Calculated properties

m-ZrO$_{2}$, strontium-silicon pair (SrZr–SiZr), charge -1, spin 1/2, about C1 symmetry, nucleus: Zr with 7 O at 2.03 to 2.24 Å, 2.21 Å from the atom with the most spin by HSE06 (remark: this charge is never the stable one; the isotropic part lacks core polarization) → ⁹¹Zr anisotropic hyperfine coupling constant b (A∥ = a + 2b) 0.48 MHz
ordered Hf$_{0.5}$Zr$_{0.5}$O$_{2}$ [Pc, monoclinic], tungsten-fluorine pair (WHf–FO), polar orthorhombic phase, Hf and Zr in alternate (001) planes, charge +1, spin 1, on the O site with 2 Hf and 1 Zr at a mean 2.11 Å, about C1 symmetry, nucleus: Zr with 7 O at 2.03 to 2.29 Å, 3.38 Å from the atom with the most spin by r2SCAN on HSE06 geometries (remark: hardly checked against measurements for such a metal; the isotropic part lacks core polarization; in a test radical the isotropic part was over 25% off the all-electron value) → ⁹¹Zr anisotropic hyperfine coupling constant b (A∥ = a + 2b) -0.36 MHz